DFT results

1. Au2CdSnS3Te (Cm): DFT (r2SCAN) cell parameter a 8.621 Å, b-axis lattice constant 8.225 Å, c 7.355 Å, volumetric mass density 6.623 g/cm3, nearest-neighbor distance averaged over all atoms 2.442 Å, β (conventional cell) 125.3 degrees
2. YInSe2 (R3m): hybrid DFT (HSE06) cell parameter a 4.121 Å, c 23.57 Å, volumetric mass density 5.196 g/cm3, nearest-neighbor distance averaged over all atoms 2.967 Å
3. CdSn4Se5 (I4/m): DFT (PBEsol) cell parameter a 9.299 Å, c 5.928 Å, volumetric mass density 6.362 g/cm3, nearest-neighbor distance averaged over all atoms 2.873 Å
4. InGaO3 (Cmc2_1): r²SCAN+D3(BJ) cell parameter a 3.259 Å, b-axis lattice constant 14.71 Å, c 5.140 Å, volumetric mass density 6.268 g/cm3, nearest-neighbor distance averaged over all atoms 1.909 Å, mean bond length at the In site for 6-fold coordination 2.175 Å
5. CsCl2 (I4/mmm): DFT (r2SCAN) cell parameter a 4.775 Å, c 20.76 Å, volumetric mass density 2.859 g/cm3, nearest-neighbor distance averaged over all atoms 2.793 Å, minimum distance from Cl to its nearest neighbors 2.172 Å, first-shell Cl bond distance (max.) 2.751 Å
6. AlB4Sb5 (R3m): DFT (r2SCAN) cell parameter a 3.815 Å, c 47.86 Å, volumetric mass density 5.608 g/cm3, nearest-neighbor distance averaged over all atoms 2.308 Å
7. Ti3MoIr2 (Cmmm): DFT (r2SCAN) cell parameter a 4.399 Å, b-axis lattice constant 13.15 Å, c 3.104 Å, volumetric mass density 11.54 g/cm3, nearest-neighbor distance averaged over all atoms 2.670 Å, minimum distance from Ti to its nearest neighbors 2.649 Å
8. CaInGeH (P3m1): hybrid DFT (HSE06) cell parameter a 4.344 Å, c 5.007 Å, volumetric mass density 4.639 g/cm3, nearest-neighbor distance averaged over all atoms 2.249 Å